Simulation summary

According to r²SCAN on r²SCAN+rVV10 geometries, a surface Ru atom (bonded to 9 Ru, and to W of the adsorbate; level with the adsorbate-free surface's top heavy atom) beside reacted W(NtBu)2(NMe2)2 (split into C10H24N3W (on Ru) and C2H6N (on Ru)) on bare (0001)-oriented ruthenium surface (coverage = 0.63/nm2) (remark: other products may be lower) has a Bader charge on Ru in the ground state of -0.18 e and a Bader charge of Ru with the core hole (hole charge included) of -0.46 e.